{"formula": "Au2WS4", "sg": "P-42m", "xc": "PBE+D3(BJ)", "remark": "doubtful", "⟨ε∞⟩": 7.226, "static refractive index n(0) averaged over directions": 2.688}